| Compound | Space group | Case | Theory | Remark | Energy of substitution [eV] |
|---|---|---|---|---|---|
| Sr4MgZn3 | Pmm2 | Hf substituting for Sr (next to 2 Mg and 5 Zn), 1 in 16 | HSE06 | - | 1.52 |
| rhombohedral Cr$_{7}$Mo | No. 166 | iron on the chromium site (site 3 of 3), 1 in 28 | PET-OMat-S (machine-learned potential) | - | 0.36 |
| orthorhombic LiK$_{2}$Sb | No. 63 | cobalt on the lithium site, 1 in 8 | r2SCAN+rVV10 | - | 1.63 |
| monoclinic ordered Mg$_{0.4}$Hg$_{0.4}$Zn$_{0.2}$S | No. 8 | tellurium on the sulfur site (next to 2 Hg, 1 Mg and 1 Zn), 1 in 15 | r2SCAN | - | 0.82 |
| monoclinic SnCdPb$_{3}$Te$_{5}$ | No. 8 | indium on the lead site (site 2 of 3), 1 in 9 | LDA | doubtful: it includes the strain energy of another functional's geometry | 0.21 |
| scheelite-type scandium vanadate | - | arsenic on the vanadium site, 1 in 8 | r2SCAN | - | 3.85 |
| tetragonal AlAg$_{3}$Au$_{12}$ | No. 123 | mercury on the gold site (site 2 of 5), 1 in 24 | PBEsol | - | 0.61 |
| A15 Nb$_{3}$Si | No. 223 | lithium on the niobium site, 1 in 24 | PET-OMAD-S (machine-learned potential) | - | 1.05 |
| epsilon-FeSi | P213 | Os substituting for Fe, 1 in 16 | r2SCAN | - | 0.02 |
| tetragonal Rh$_{2}$CdO$_{4}$ | No. 141 | iridium on the rhodium site, 1 in 8 | vdW-DF-cx | - | 0.80 |
| tetragonal Pd$_{9}$TaMg$_{2}$ | No. 123 | zinc on the magnesium site, 1 in 8 | r2SCAN+SOC | doubtful: it includes the strain energy of another functional's geometry | 0.55 |
| fluorite-type purple gold | - | lead on the aluminum site, 1 in 16 | r2SCAN | - | 1.64 |
| rhombohedral MoTi$_{4}$C$_{4}$N | No. 166 | bismuth on the molybdenum site, 1 in 4 | HSE06 | - | 8.28 |
| zinc-blende GaN | F-43m | B substituting for Ga, 1 in 16 | r2SCAN+rVV10 | - | 0.36 |
| SrTiP2O8 | C2/c | Si substituting for P, 1 in 8 | r2SCAN+D3(BJ)-ATM | doubtful: it includes the strain energy of another functional's geometry | 1.53 |
| rhombohedral In$_{2}$CaAs$_{2}$O$_{7}$ | No. 155 | iridium on the arsenic site, 1 in 6 | PET-OMat-S (machine-learned potential) | - | 4.33 |
| TaMoS3Se | Cm | F substituting for S (site 1 of 3), 1 in 18 | r2SCAN+D3(BJ) | - | -1.87 |
| tetragonal InAu$_{5}$Ge | No. 123 | zinc on the indium site, 1 in 4 | r2SCAN+SOC | doubtful: it includes the strain energy of another functional's geometry | 0.07 |
| tetragonal Pd$_{14}$MgSb | No. 123 | cadmium on the palladium site (site 1 of 5), 1 in 28 | r2SCAN+SOC | - | -1.04 |
| InGaZnO4 | R3m | Sc substituting for Zn, 1 in 4 | LDA | doubtful: it includes the strain energy of another functional's geometry | -4.17 |
| orthorhombic AuFe$_{3}$O | No. 63 | nitrogen on the oxygen site, 1 in 6 | HSE06 | - | 2.35 |
| MoP | P3m1 | Zr substituting for Mo, 1 in 18 | AM05 | doubtful: it includes the strain energy of another functional's geometry | -0.70 |
| cubic Zn$_{3}$Hf$_{3}$N | No. 227 | indium on the hafnium site, 1 in 12 | PBEsol | - | 2.37 |
| L12 Co$_{3}$V | - | nickel on the cobalt site, 1 in 24 | r2SCAN | - | -0.20 |
| monoclinic Sn$_{3}$PbS$_{4}$ | No. 6 | bromine on the sulfur site (site 3 of 4), 1 in 16 | r2SCAN+rVV10 | - | 0.46 |
| hexagonal NiTiSc | No. 189 | hafnium on the titanium site, 1 in 9 | r2SCAN | - | 0.09 |
| orthorhombic lanthanum gallate | No. 62 | cobalt on the gallium site, 1 in 8 | r2SCAN | doubtful: two programs disagree under PBEsol | 2.48 |
| AlB2-type titanium diboride | No. 191 | cadmium on the titanium site, 1 in 8 | rMS-RPBEl | - | 6.60 |
| Ti2IrPdCu2Al2 | P-4m2 | Au substituting for Pd, 1 in 4 | SG4 | doubtful: it includes the strain energy of another functional's geometry | 0.51 |
| hexagonal Ga$_{3}$Zn$_{2}$Ca | No. 191 | gold on the zinc site, 1 in 12 | SevenNet-l3i5 (machine-learned potential) | - | -0.75 |
| monoclinic AlIn$_{4}$N$_{2}$As$_{3}$ | No. 8 | silicon on the indium site (next to 4 As), 1 in 12 | PET-OMAD-S (machine-learned potential) | - | -0.46 |
| Hf3Zr4CN6 | P1 | B substituting for N (site 1 of 6), 1 in 12 | r2SCAN | doubtful | 1.93 |